Calculated properties

r2SCAN+rVV10 run on dried a-SiO2 substrate with strained Si exposed at the surface and free OH at 1.4 groups/nm², reaction O-H* + RuCp2 → O-Ru(C5H5)* + CpH (RuCp2 = bis(cyclopentadienyl)ruthenium), 1.45 nm² supercell (remark: one patch of a glass that a learned potential made; the slab has a lower form) finished: Bader partial charge on the reacting O atom in the transition-state structure = -1.56 e, Bader partial charge on the reacting H atom in the transition-state structure = 0.24 e, Bader partial charge on the reacting Ru atom in the transition-state structure = 0.80 e
r2SCAN+rVV10 run on hydroxylated wurtzite ZnO(0001), with 5.6 bridging OH per nm², reaction SiMe3(NMe2) → SiMe3* + NMe2* (SiMe3(NMe2) = (dimethylamino)trimethylsilane), 1.08 nm² cell (remark: an unconfirmed saddle; the polar slab has an unscreened field; the saddle may be that of another motion) finished: Bader partial charge on the reacting O atom in the transition-state structure = -1.25 e, Bader partial charge on the reacting Si atom in the transition-state structure = 2.97 e
r2SCAN+rVV10 run on TiN(111) covered by a complete O layer continuing the N sublattice, with H on one third of the O atoms, reaction C5H13O2Si* + H2 → C5H14O2Si + H* at a full inhibitor layer of trimethoxy(propyl)silane (bound by Si(nPr)(OMe)3 + H* → SiC5H13O2* + CH4O; 1.8 per nm²), 1.62 nm² supercell finished: Bader partial charge on the reacting O atom in the transition-state structure = -1.32 e, Bader partial charge on the reacting Si atom in the transition-state structure = 3.10 e
r2SCAN+rVV10 run on a-HfO2 slab with 6.7 surface OH per nm², reaction O-H* + HfCp(OMe)3 → O-Hf(OMe)3* + CpH (HfCp(OMe)3 = (cyclopentadienyl)trimethoxohafnium) at a full inhibitor layer of (dimethylamino)trimethylsilane (bound by SiMe3(NMe2) + H* → SiC3H9* + C2H7N; 2.5 per nm²), 1.19 nm² supercell (remark: one patch of a glass that a learned potential made) finished: Bader partial charge on the reacting O atom in the transition-state structure = -1.33 e, Bader partial charge on the reacting H atom in the transition-state structure = 0.33 e, Bader partial charge on the reacting Hf atom in the transition-state structure = 2.58 e, Bader partial charge on the reacting C atom in the transition-state structure = -0.26 e
r2SCAN+rVV10 run on a-Al2O3 slab with 7.2 surface OH per nm², reaction [C6H5O3P]H* + MoCl5 → [C6H5O3P]MoCl4* + HCl at a full inhibitor layer of phenylphosphonic acid (bound by PhPO3H2 + OH* → PC6H6O3* + H2O; 3.6 per nm²), 1.11 nm² supercell (remark: one patch of a glass that a learned potential made; the slab has a lower form) finished: Bader partial charge on the reacting O atom in the transition-state structure = -1.36 e, Bader partial charge on the reacting H atom in the transition-state structure = 0.49 e, Bader partial charge on the reacting Mo atom in the transition-state structure = 2.12 e, Bader partial charge on the reacting Cl atom in the transition-state structure = -0.39 e
r2SCAN+rVV10 run on wurtzite CoO(0001) with 5.7 bridging OH per nm² (a model of cobalt's native oxide), reaction Ru(tmm)(CO)3 → Ru(tmm)(CO)2* + CO (Ru(tmm)(CO)3 = tricarbonyl(trimethylenemethane)ruthenium) at a full inhibitor layer of butylphosphonic acid (bound by BuPO3H2 → PC4H10O3* + H*; 2.8 per nm²), 1.40 nm² cell finished: Bader partial charge on the reacting O atom in the transition-state structure = -1.21 e, Bader partial charge on the reacting Ru atom in the transition-state structure = 0.86 e, Bader partial charge on the reacting C atom in the transition-state structure = 1.18 e